Computed values

rev-vdW-DF2 run on MeOH adsorbed on bare C54-TiSi2(001), molecular adsorbate, areal density 0.64 nm⁻² (remark: the thin slab distorts; the surface is metastable, as it has a lower form) finished: d_min(O_ads-Ti_surf) = 2.17 Å
HSE06 on r²SCAN+rVV10 geometries run on GaN:Zn,Hf (16.7 and 16.7 cat%, respectively), layered hexagonal structure with the layers fixed flat, cell and ions relaxed to zero stress, single Ga32Zn8Hf8N48 SQS cell (remark: not checked against measurements) finished: total energy relative to the wurtzite structure = 283.1 meV per formula unit
DD-PBE0 on HSE06 geometries run on Si, B–Ga defect pair (B_Si–Ga_Si), charge -1, spin 1/2, about C3v symmetry, nucleus: Si with 3 Si at 2.34 to 2.37 Å and 1 Ga at 2.43 Å, 3.96 Å from the atom with the most spin, mean of 3 alike (remark: probably depends on the cell's size; the isotropic part lacks core polarization) finished: ²⁹Si isotropic hyperfine coupling constant = -1.85 MHz, silicon-29 dipolar hyperfine coupling constant (A∥ − A_iso)/2 = -2.47 MHz
scalar-relativistic MP2 run on free pair of neutral strontium and lanthanum atoms, lowest electronic state found, relative to the separated-atom limit (remark: not checked against measurements) finished: interaction energy at a separation of 1.5 Å = 44.98 eV, interaction energy at a separation of 1.6 Å = 31.89 eV, interaction energy at a separation of 1.8 Å = 15.84 eV, interaction energy at a separation of 2 Å = 7.925 eV, interaction energy at a separation of 2.2 Å = 3.938 eV
CCSD(T)//ωB97X-D3(BJ) run on gas-phase dissociative electron attachment e⁻ + ZrF(NMe2) → Zr(NMe2)⁻ + F (remark: not checked against measurements; a ground state's spin is unsure) finished: Eth (thermochemical, 0 K) = 6.13 eV
ωB97M-V//ωB97X-D3(BJ) run on gas-phase dissociation GeCl3(OiPr)⁺ → GeCl3⁺ + OiPr (remark: not checked against measurements; the ion is at best metastable) finished: energy of dissociation at 0 K = 2.32 eV
rev-vdW-DF2 run on reaction Al(N(CH3)2)2(dmap)* → Al(N(CH3)2)2* + dmap* on Al/Ni-terminated NiAl(110), dmap: 1-dimethylamino-2-propoxide (remark: this method missed its lab check) finished: forward barrier Ea,fwd, referenced to the adsorbed reactant = 1.17 eV, transition-state energy relative to the gas-phase reactant = -1.35 eV
transition-state theory on r²SCAN+rVV10 run on bare Mo(110), tetrakis(dimethylamido)molybdenum adsorbed, 1.12 nm² cell (remark: the adsorbed molecule has a nearly broken bond) finished: activation energy for molecular desorption from the Arrhenius equation at 250 °C = 4.29 eV, log10 of the desorption prefactor of the molecularly adsorbed species in s⁻¹ at 250 °C = 22.2, log10 k_des (k_des in s⁻¹) for desorption of the intact molecule at 150 °C = -28.9, log10 k_des (k_des in s⁻¹) for desorption of the intact molecule at 250 °C = -19.1, log10 k_des (k_des in s⁻¹) for desorption of the intact molecule at 350 °C = -12.5, log10 k_des (k_des in s⁻¹) for desorption of the intact molecule at 450 °C = -7.8
binary-encounter-Bethe (BEB) theory on Hartree-Fock orbitals with an ωB97M-V threshold run on gaseous Ph, name: phenyl radical (remark: not checked against measurements) finished: electron impact energy at maximum σ_ion = 74 eV
optB88-vdW on rev-vdW-DF2 geometries run on adsorbate-free Co(0001) surface, ordered monolayer of the phosphonic acid C8H19O3P (R-PO(OH)2 → RPO3* + H2, R = octyl) (remark: not checked against measurements; a small difference, which magnifies errors) finished: grafting energy per additional molecule between grafting densities of 3.17 and 3.81 nm⁻² (negative = favourable) = -0.9 eV, grafting energy per additional molecule between grafting densities of 3.81 and 4.76 nm⁻² (negative = favourable) = -4.7 eV
scalar-relativistic ωB97M-V run on free pair of neutral cobalt and cesium atoms, head-on impact, CM-frame energies, lowest electronic state obtained (remark: not checked against measurements) finished: apsis of the collision at 1000 eV = 0.629 Å, apsis of the collision at 3000 eV = 0.4518 Å
r²SCAN run on Ir, Al–vacancy defect pair (Al_Ir–Va_Ir), at the lowest point of the migration energy curve (remark: the same calculation in PBEsol missed its lab check) finished: lowest principal value of the force dipole tensor (positive when it dilates the crystal) = -13.8 eV, P2, elastic dipole tensor eigenvalue with P1 ≤ P2 ≤ P3 (positive for expansion) = -13.4 eV, maximum eigenvalue of the elastic dipole tensor Pij (positive = expansive) = -12.4 eV
transition-state theory on rev-vdW-DF2//r²SCAN+rVV10 run on amorphous Al2O3 film surface with an areal OH density of 7.2/nm², tricarbonyl(cycloheptatriene)molybdenum adsorbed on a full inhibitor layer of (dimethylamino)trimethylsilane (bound by SiMe3(NMe2) + H* → SiC3H9* + C2H7N; 2.7 per nm²), less one molecule per cell,, supercell area 1.11 nm², p_gas = 10 Pa (remark: not checked against measurements; one patch of a glass that a learned potential made; the slab has a lower form; with estimated vibrations) finished: log10 of the fractional coverage of physisorbed or chemisorbed intact molecules in equilibrium with the gas at 250 °C, not counting reactions = -8.2
r²SCAN with HSE06 band edges run on monoclinic ZrO2, Zr-site Cr (remark: less sure for a partly filled d or f shell; the host's gap may be too narrow; this method missed its lab check) finished: charge-state transition level (1-/2-) referenced to the VBM = 4.67 eV, charge-state transition level (1-/2-) under the CBM = 0.54 eV
ωB97M-V//PBE0-D3(BJ) run on gas-phase reaction SnI2 → SnI + I (remark: spin-orbit coupling is treated only roughly) finished: BDE at 298 K = 237.9 kJ mol⁻¹, Gibbs free energy of reaction at 298 K and 1 bar = 204 kJ mol⁻¹, Gibbs free energy of reaction at 500 K and 1 bar = 181 kJ mol⁻¹, Gibbs free energy of reaction at 700 K and 1 bar = 157 kJ mol⁻¹
ωB97M-V//ωB97X-D3(BJ) run on reaction NiCl(OH)(g) + e⁻ → Ni(OH)⁺(g) + Cl⁻(g) + e⁻ (remark: not checked against measurements) finished: Eth (thermochemical, 0 K) = 8.96 eV